Calculated properties

- (100) PbCoNb surface in F-43m, no spin: r²SCAN work function 3.7 eV
- Pd₆Ni₂Fe₃Si₂ in I-43m: r²SCAN modulus of rigidity (G) 62 GPa, Young's modulus E 167 GPa
- Be₂Zr₅ScB₁₀ in C2/m: r²SCAN enthalpy of formation -0.9 eV atom⁻¹
- Hf₂B₂N in R-3m: r²SCAN bulk resistivity at room temperature 11 uOhm cm